Computed values

- B3 CaTe: DD-r2SCANH with spin-orbit coupling excess of the smallest direct bandgap over the fundamental bandgap at the DD-r2SCANH level 0.14 eV